We ran RPBE on an undercoordinated Si atom with a dangling bond and bonds to one O and two Si near the dielectric-semiconductor interface in model 2 of the HfO2/SiO2/Si(001) stack (0.5 Å into the Si from interface 1, the upper (001) face of Si against SiO2, total charge 0, reaction: Si• + H2 → Si-H + H) (remark: one path at one site in one model; the released atom ends up bonded, not free; the same calculation in HSE06 missed its lab check) and found that its forward energy barrier is 0.81 eV, its reverse barrier is 1.53 eV and its energy of the final state relative to the initial state is -0.72 eV.
When dangling bond on a silicon atom with two nitrogen and one oxygen nearest neighbors, in the vicinity of the Si4O5N2/Si(001) interface (4.1 Å into the amorphous Si4O5N2 from interface 1, total charge 0, reaction: Si-H + H′2 → Si-H′ + HH′) is calculated with hybrid DFT (HSE06) (remark: one path at one site in one model; not checked against measurements), the forward energy barrier is 1.91 eV, the reverse barrier is 3.01 eV and the energy of the final state relative to the initial state is -1.10 eV.